Simulation summary

* mono-H-terminated Si(111), one H per top-layer Si, etch step (*Si)GeHF2 + H2O(g) → *SiH + GeHF2(OH)(g) (H2O breaking the last Ge-Si back bond), simulation cell with a 1.15 nm² cross-section parallel to the surface: rev-vdW-DF2//r2SCAN+rVV10 (remark: not checked against measurements) ΔE$_{ads}$ before reaction (negative if bound) -0.22 eV, ΔE$_r$ from isolated reactants to desorbed products 0.21 eV, ΔE$_{rxn}$ (separated reactants → adsorbed products, before desorption) 0.03 eV, E$_{des}$ of the gaseous product 0.17 eV
* α-cristobalite SiO$_2$(101) slab terminated with F at an areal density of 4.9 nm⁻², etch step (*O)2SiF2 + CHF3(g) → (*O)SiF3 + *OCHF2 (CHF3 breaking the Si-O back bond; once the site has reacted with 1 HF), computational cell spanning 1.63 nm² in the surface plane: r2SCAN+rVV10 (remark: not checked against measurements) ΔE$_{ads}$ prior to reaction (< 0 when bound) -0.29 eV, energy of the product state with respect to the non-interacting reactants 0.02 eV, ΔE$_{rxn}$ (separated reactants → product, best site found) -0.26 eV